{"formula": "ordered Sn0.5Ge0.5S0.25Se1.75", "sg": "#6", "case": "B_Ge (next to 2 S and 4 Se), 1 in 4", "xc": "rVV10", "cell length a [Å]": 6.678, "unit cell dimension b [Å]": 3.914, "length of lattice vector c [Å]": 11.74, "volumetric strain based on volume per atom [%]": 2.651}